Calculated properties

Au4Ga3ScSr2 [P-4m2, #115] by DFT (r2SCAN) -> small-sphere absorption in water over the 400–700 nm range 22 μm²/μm³, small-sphere absorption in water over the 700–1350 nm range 5.5 μm²/μm³
GeNiRh4Zn2 [P4/mmm, #123] by DFT (r2SCAN) -> small-sphere absorption in water over the 400–700 nm range 14 μm²/μm³, small-sphere absorption in water over the 700–1350 nm range 4.4 μm²/μm³
Cu2FeNi5 [I4/mmm, #139] by DFT (r2SCAN) -> small-sphere absorption in water over the 400–700 nm range 15 μm²/μm³, small-sphere absorption in water over the 700–1350 nm range 3.6 μm²/μm³
Ba2LaSe3 [P-3m1] by r²SCAN+rVV10 -> small-sphere absorption in water over the 400–700 nm range 4.3 μm²/μm³, small-sphere absorption in water over the 700–1350 nm range 21 μm²/μm³
Ge2SiTe3Y6 [C2/m, #12] by r²SCAN+rVV10 -> small-sphere absorption in water over the 400–700 nm range 14 μm²/μm³, small-sphere absorption in water over the 700–1350 nm range 5.4 μm²/μm³
Ce2Ni2Sn [Immm, #71] by DFT (r2SCAN) -> small-sphere absorption in water over the 400–700 nm range 14 μm²/μm³, small-sphere absorption in water over the 700–1350 nm range 4.7 μm²/μm³
CaLa2MgN [P4/mmm] by r²SCAN+rVV10 -> small-sphere absorption in water over the 400–700 nm range 27 μm²/μm³, small-sphere absorption in water over the 700–1350 nm range 9.9 μm²/μm³
Mg23SbY6 [Fm-3m, #225] by DFT (r2SCAN) -> small-sphere absorption in water over the 400–700 nm range 16 μm²/μm³, small-sphere absorption in water over the 700–1350 nm range 4.4 μm²/μm³
Hf2IrNi3Si4 [P-4m2, #115] by DFT (r2SCAN) -> small-sphere absorption in water over the 400–700 nm range 12 μm²/μm³, small-sphere absorption in water over the 700–1350 nm range 5.6 μm²/μm³
La6C2NS3 [C2/m] by DFT (r2SCAN) -> small-sphere absorption in water over the 400–700 nm range 9.8 μm²/μm³, small-sphere absorption in water over the 700–1350 nm range 7.1 μm²/μm³
Au2CaMg9 [I4_1/amd, #141] by DFT (r2SCAN) -> small-sphere absorption in water over the 400–700 nm range 15 μm²/μm³, small-sphere absorption in water over the 700–1350 nm range 2.5 μm²/μm³
GaPd12Y3 [P4/mmm, #123] by DFT (r2SCAN) -> small-sphere absorption in water over the 400–700 nm range 10 μm²/μm³, small-sphere absorption in water over the 700–1350 nm range 6.1 μm²/μm³
RhPdZnSn [F-43m] by DFT (r2SCAN) -> small-sphere absorption in water over the 400–700 nm range 23 μm²/μm³, small-sphere absorption in water over the 700–1350 nm range 9.2 μm²/μm³
AlBIr2Y [Cmcm, #63] by DFT (r2SCAN) -> small-sphere absorption in water over the 400–700 nm range 17 μm²/μm³, small-sphere absorption in water over the 700–1350 nm range 7.3 μm²/μm³
In2Y [I4_1/amd, #141] by DFT (r2SCAN) -> small-sphere absorption in water over the 400–700 nm range 15 μm²/μm³, small-sphere absorption in water over the 700–1350 nm range 4.4 μm²/μm³
Ba2IrN2 [I4/mmm, #139] by DFT (r2SCAN) -> small-sphere absorption in water over the 400–700 nm range 5.5 μm²/μm³, small-sphere absorption in water over the 700–1350 nm range 5.7 μm²/μm³